Computed values

Q: What does PET-MAD-S 1.6 (machine-learned potential) give for NbTiN2 in P4/mmm (-0.75% biaxial strain in the (001) plane)?
A: The strain energy E_s is 2.329 meV per atom and the avg. in-plane stress (+ = tension) is -4.981 GPa.

Q: What does HSE06 give for 2H-carborundum in P6_3mc?
A: The calculated E_g is 3.24 eV.
Experiment gives it a band gap of 3.3 eV (2H).